Computed values

C29H33BNO2P [P1]
functional: r²SCAN+rVV10
mean electron effective mass: 4.10 electron masses

Ba3Sb2S7 [C2/c]
functional: r²SCAN+rVV10
mean electron effective mass: 1.30 electron masses

C15H18O7 [P21]
functional: r²SCAN+rVV10
mean electron effective mass: 25.00 electron masses

LaSF [P-6m2]
functional: DFT (r2SCAN)
mean electron effective mass: 0.47 electron masses